Calculated properties

Q: What does rev-vdW-DF2//r2SCAN+rVV10 give for the reaction C6H9* + H2 → BuCCH + H* at a full inhibitor layer of 1-hexyne (bound by BuCCH → C6H9* + ½ H2; 6.1 per nm²) on bare Cu(111) (1.48 nm² cell) (remark: r2SCAN+rVV10 missed its lab check on layers' densities and losses; a higher saddle may lie on the way; a lower path may exist)?
A: The transition-state energy (relative to the separated reactants) is 1.33 eV and the largest barrier from a minimum on the path itself is 1.08 eV.

Task: estimate the optB88-vdW//r2SCAN+rVV10 result for the reaction O-H* + HfCp(OMe)3 → O-Hf(OMe)3* + CpH (HfCp(OMe)3 = (cyclopentadienyl)trimethoxohafnium) at a full inhibitor layer of aniline (bound by aniline + OH* → C6H6N* + H2O; 4.2 per nm²) on amorphous HfO2 with 6.7×10¹⁴ OH/cm² (A = 1.19 nm² per cell) (remark: not checked against measurements; from a constrained structure, not a true saddle; one patch of a glass that a learned potential made).
Answer: transition-state energy (relative to the separated reactants) 2.63 eV, activation barrier (from the adsorbed state) 3.48 eV and shift of the transition-state energy by the inhibitor (inhibited less uninhibited surface, each at its best site) 4.27 eV

Q: What does r2SCAN+rVV10 give for the reaction MoOCl4 → MoOCl3* + Cl* on bare Ru(10-10) (0.92 nm² cell) (remark: this method missed its lab check on barriers; other bonds change too; r2SCAN+rVV10's magnetism here may be an artefact)?
A: The transition-state energy (relative to the separated reactants) is -6.15 eV.

Task: estimate the rev-vdW-DF2//r2SCAN+rVV10 result for the reaction [C9H15N2]* + Ru(tmm)(CO)3 → [C9H15N2]Ru(tmm)(CO)2* + CO (Ru(tmm)(CO)3 = tricarbonyl(trimethylenemethane)ruthenium) at a full inhibitor layer of 1,3-diisopropylimidazol-2-ylidene (bound by IiPr → C9H15N2* + ½ H2; 1.7 per nm²) on TiN (100), bare (A = 1.78 nm² per cell) (remark: not checked against measurements; from a constrained structure, not a true saddle; its electronic state is in doubt).
Answer: transition-state energy (relative to the separated reactants) 3.92 eV and activation barrier (from the adsorbed state) 4.59 eV

Q: What does HSE06-D3(BJ)//r2SCAN+rVV10 give for the reaction O-H* + Ru(acac)2(CO)2 → O-Ru(acac)(CO)2* + Hacac (Ru(acac)2(CO)2 = bis(acetylacetonato)dicarbonylruthenium) at a full inhibitor layer of bis(dimethylamino)dimethylsilane (bound by SiMe2(NMe2)2 + H* → SiC4H12N* + C2H7N; 2.1 per nm²) on amorphous SiO2 with 4.1×10¹⁴ OH/cm² (A = 1.45 nm² per cell) (remark: not checked against measurements; one patch of a glass that a learned potential made; the slab has a lower form; the top may be a constrained point on the way into the layer)?
A: The transition-state energy (relative to the separated reactants) is 1.36 eV and the shift of the transition-state energy by the inhibitor (inhibited less uninhibited surface, each at its best site) is 1.76 eV.

Task: estimate the ωB97M-V//r2SCAN+rVV10 result for the reaction Ru(C5H5)Et(CO)2* + H2 → RuH(C5H5)(CO)2* + C2H6 on amorphous Si3N4 with 4.3 NH2 and 4.3 NH per nm², carrying the product of RuCpEt(CO)2 → RuC9H10O2* (with new covalent bonds) (A = 1.16 nm² per cell) (remark: not checked against measurements; a higher saddle may lie on the way; an approximate top, which may be no true saddle; its edge-sharing tetrahedra may be unusually reactive; one patch of a glass that a learned potential made; the reference surface relaxed to a lower form; the slab has a lower form).
Answer: transition-state energy (relative to the separated reactants) 1.95 eV

Q: What does r2SCAN+rVV10 give for the reaction O-H* + Ru(tmm)(CO)3 → O-Ru(CO)3(tmm·H)* (Ru(tmm)(CO)3 = tricarbonyl(trimethylenemethane)ruthenium) at a full inhibitor layer of aniline (bound by aniline + OH* → C6H6N* + H2O; 3.6 per nm²), less one molecule per cell, on wurtzite CoO(0001) with 5.7 bridging OH per nm² (a model of cobalt's native oxide) (1.40 nm² cell) (remark: not checked against measurements; a higher saddle may lie on the way; an unconfirmed saddle)?
A: The transition-state energy (relative to the separated reactants) is 0.37 eV, the activation barrier (from the adsorbed state) is 1.06 eV and the shift of the transition-state energy by the inhibitor (inhibited less uninhibited surface, each at its best site) is 0.17 eV.

Task: estimate the r2SCAN+rVV10 result for the reaction Hf(NMe2)4 → Hf(NMe2)3* + NMe2* (Hf(NMe2)4 = tetrakis(dimethylamido)hafnium) at a full inhibitor layer of acetone (bound by acetone → C3H5O* + ½ H2; 4.7 per nm²), less one molecule per cell, on bare W(110) (1.48 nm² cell) (remark: not checked against measurements; from a constrained structure, not a true saddle).
Answer: transition-state energy (relative to the separated reactants) 0.04 eV, activation barrier (from the adsorbed state) 0.99 eV and shift of the transition-state energy by the inhibitor (inhibited less uninhibited surface, each at its best site) 3.62 eV

Task: estimate the optB88-vdW//r2SCAN+rVV10 result for the reaction [C6H5N]H* + Hf(NMe2)4 → [C6H5N]Hf(NMe2)3* + HNMe2 (Hf(NMe2)4 = tetrakis(dimethylamido)hafnium) at a full inhibitor layer of aniline (bound by aniline → C6H6N* + ½ H2; 3.9 per nm²) on clean c-TaN(100), distorted (A = 1.54 nm² per cell) (remark: not checked against measurements; from a constrained structure, not a true saddle; its electronic state is in doubt; the ideal slab's distortion is peculiar to this cell).
Answer: transition-state energy (relative to the separated reactants) 3.65 eV and activation barrier (from the adsorbed state) 4.62 eV